When a (111) film of Pt₃Ti (about 9 Å thick, with iridium in place of the outermost platinum) is calculated with vdW-DF-cx, the calculated bandgap is 0.00 eV.
When a monoclinic HfO₂(001) slab (P2₁/c) (7.9 Å thick) is calculated with HSE06@PBE, the calculated bandgap is 6.07 eV. Experiment gives bulk HfO2 (monoclinic, P21/c) a band gap of 6.0 eV (approximate).
When a rutile SnO₂(100) slab (P4₂/mnm) (4.8 Å thick) is calculated with PBE, the calculated bandgap is 1.81 eV. In experiments on bulk SnO2 (rutile, P42/mnm), the band gap is 3.6 eV (single crystal).
When the (010) surface of Al4PAsSb2 (Cm) (4.1 Å film) is calculated with PBEsol, the calculated bandgap is 1.71 eV.
We ran r²SCANh on ordered NbBr₂.₅Cl₁.₅ (Cm) and found that its calculated bandgap is 1.70 eV.
When CdBi₂S₄ (I4̄2d) is calculated with GLLB-SC, the calculated bandgap is 2.02 eV.
When a Sn₂Pb₃SeTe₄(100) slab (I4mm) (8.9 Å thick) is calculated with PBEsol, the calculated bandgap is 0.43 eV.
When a sheet of In2SeS (R3m) (4 layers) is calculated with HSE06@PBE, the calculated bandgap is 1.32 eV.
When RuTi₂Sr₃O₉ (P3̄m1) is calculated with HSEsol, the calculated bandgap is 0.00 eV.
We ran LDA (VWN) on a sheet of 1T-VS2 (P-3m1) (1 layer) and found that its calculated bandgap is 0.00 eV.
When a sheet of CdPO3 is calculated with HSE06, the calculated bandgap is 3.25 eV.
We ran PBE on a Cu₂ZrSc(110) slab (P4/mmm) (4.5 Å thick) and found that its calculated bandgap is 0.00 eV.
When a wurtzite GaN(101̄0) slab (11.2 Å thick) is calculated with HSE06@PBE, the calculated bandgap is 2.64 eV. Measurements on bulk GaN (2H, P63mc) find a band gap of 3.5 eV (2 K, gap at Gamma).
When AgNi₂MgGe₂ (Pmn2₁) is calculated with PBE, the calculated bandgap is 0.00 eV.
We ran HSE06@PBE on a chalcopyrite-type ZnSiP₂(110) slab (3.8 Å thick) and found that its calculated bandgap is 2.29 eV. Measurements on bulk ZnSiP2 (chalcopyrite, I-42d) find a band gap of 2.1 eV.
When a sheet of Ag₂ReCl₆ (R3̄) (layer count 2) is calculated with LDA, the calculated bandgap is 0.35 eV.